Calculated properties

Q: What does LAK on r²SCAN geometries give for AlSb (F-43m) with Se on 6.25% of the Sb sites (1.1×10²¹ cm⁻³) (periodic array of neutral dopants, at the undoped r2SCAN+rVV10 lattice, no spin-orbit coupling) (remark: not checked against measurements)?
A: The Fermi level above the conduction band edge (undoped host with as many electrons in rigid bands) is 0.259 eV and the density of states at the Fermi level (undoped host with as many electrons in rigid bands) is 7.8e+21 per eV per cm³.

Q: What does HSE06 on r²SCAN geometries give for an O atom (bonded to 2 In and 2 Zn; 3.49 Å from the defect) at an O vacancy holding one H (charge -1; as H on metal; the missing O was bonded to 1 In and 3 Zn; nearest metals In at 1.6 Å, Zn at 2.0 Å, Zn at 2.0 Å, Zn at 2.2 Å and Zn at 3.1 Å) in In-Ga-Zn oxide (amorphous, 2:1:3 metal atomic ratio) (remark: such values missed their lab check; a learned potential made the glass; it may ionize in a larger cell; metals trap two of the electrons, and in HSE06 such forms are almost never as stable as charge +1)?
A: The quadrupole coupling C_Q of ¹⁷O is 4.34 MHz.

Task: estimate the r²SCAN on HSE06 geometries result for the O_i–Ti_In complex in bixbyite indium sesquioxide (charge +2, spin 1/2, on the In site with 6 O at a mean 2.19 Å, about C1 symmetry, nucleus: O with 1 O at 1.31 Å, 1 Ti at 2.13 Å and 1 In at 2.27 Å, part of the defect and with the most spin) (remark: in a test radical the isotropic part was over 25% off the all-electron value).
Answer: isotropic ¹⁷O hyperfine coupling a -66.8 MHz and axial ¹⁷O hyperfine coupling b (A∥ = a + 2b) -87.7 MHz

Q: What does DFT-r2SCAN give for B on Ta's site in amorphous TaC (mean over sites) (remark: not checked against measurements; a learned potential made the glass)?
A: The substitution energy (against bulk B and bulk Ta) is 2.93 eV.

Task: estimate the rev-vdW-DF2 result for CF3C(O)CHC(CF)O on η2-CuAl(001) with mixed Al/Cu termination (cell axes ordered b < c < a) (remark: this method missed its lab check).
Answer: formation energy (against H2O(g), CH4(g), HF(g) and H2(g)) 6.86 eV

Task: estimate the HSE06 on r²SCAN geometries result for an O atom (bonded to 3 In; 2.97 Å from the defect) at an O vacancy (charge 0; the missing O was bonded to 2 In and 1 Ga; nearest metals Ga at 1.7 Å, In at 1.9 Å, In at 2.4 Å, In at 3.0 Å and Ga at 3.1 Å) in amorphous In-Ga oxide (In:Ga = 2:1) (remark: such values missed their lab check; a learned potential made the glass).
Answer: quadrupole coupling C_Q of ¹⁷O 6.44 MHz

Task: estimate the PBEsol + non-self-consistent spin-orbit coupling on rescaled r²SCAN geometries result for a freestanding 3.03 nm (111) film of OsAl (Pm-3m) (35 atomic planes thick, aluminum outermost on each side).
Answer: density of states at the Fermi level 0.735 states/(eV atom)

Q: What does TASK give for a Si vacancy near the interface of SiO2 on 4H-SiC(11-20) (0.7 Å into the 4H-SiC from interface 2, at a site bonded to 3 C + 1 O) (remark: one site in one model; the defect moves or rebonds away from this site; includes a wider rearrangement of the stack; its rebonding leaves an atom further out short of a bond; the same calculation in HSE06 missed its lab check)?
A: The transition level above valence band of 4H-SiC (+1/-1) is 1.70 eV and the transition level above valence band of 4H-SiC (-1/-2) is 2.26 eV.